DFT results

Formula	Case	Theory	Average Bader charge of Er [e]	Average Bader charge of Hf [e]	Average Bader charge of Zr [e]	Average Bader charge of O [e]
antipolar o-Hf0.5Zr0.5O2 (Pbca) with 6.25% Er cation substitution compensated by 1.56% vacancies on the O sublattice	polar-phase (111) in-plane lattice, ε_∥ = +2%, this phase in its lowest-energy epitaxial orientation, single quasirandom Hf15Zr15Er2O63 supercell	r2SCAN+rVV10	2.21	2.73	2.69	-1.36